[GW (G₀W₀@PBE)] SrMg2N2 [P-3m1]: calculated band gap = 2.58 eV
[r²SCAN] caesium lead triiodide (CsPbI3) [Pm-3m], on the lattice of CsPbBr3: calculated band gap = 0.84 eV
[WC] GaAlBAs3 [P3m1] (remark: doubtful: the gap is so narrow that the bands may be crossed or inverted): calculated band gap = 0.13 eV
[r²SCAN] TaNb3Si2C6 [P3m1]: calculated band gap = 0.00 eV